TlTi2F7 (thallium titanium fluoride) in No. 65 by HSE06 → theoretical minimum direct band gap 3.16 eV
Na3La3Mo20S46 (sodium lanthanum molybdenum sulfide) in No. 1 by r²SCAN+rVV10 → average volume per atom 19.3 Å3/atom
Tl4Hg3O4 (thallium mercury oxide) in No. 10 by r²SCAN → magnetic moment 0.00 μB/atom
Rb2PdI5 (rubidium palladium iodide) in No. 12 by r²SCAN → density 4.36 g cm⁻³, ΔE vs. competing phases 9 meV atom⁻¹, atomisation energy per atom 2.46 eV/atom